At the PET-OMat-S+D3(BJ) (machine-learned potential) level, Hf4CP4 (#139) shows a lowest optical phonon at the zone centre (negative if imaginary) of 19.16 cm⁻¹.
According to GGA-PBEsol, PtCo2Fe (#47) has a lowest optical phonon at the zone centre (negative if imaginary) of 119.2 cm⁻¹.
At the PET-MAD-S 1.6+D3(BJ) (machine-learned potential) level, WAsBr (P63mc) shows a lowest optical phonon at the zone centre (negative if imaginary) of 12.67 cm⁻¹.
According to GGA-PBEsol, BaPCl (Cc) has a lowest optical phonon at the zone centre (negative if imaginary) of 59.96 cm⁻¹.